Simulation summary

Ir(111)-(2×2)-O (θ = 1/4, fcc sites), surface Ir atom (bonded to 9 Ir, and to O of the adsorbate; 1.2 Å below the adsorbate-free surface's top heavy atom) beside intact adsorbed EtOH, surface coverage 0.98 nm⁻² / r2SCAN ΔSCF on r2SCAN+rVV10 geometries / Fermi-referenced Ir 4f7/2 XPS binding energy calibrated to a single measured peak 60.45 eV / binding energy offset of the iridium 4f7/2 photoemission peak from the substrate's own peak -0.36 eV / initial-state contribution to the Ir 4f7/2 core-level shift relative to the substrate peak -0.39 eV / Ir 4f7/2 final-state shift vs. the substrate line 0.03 eV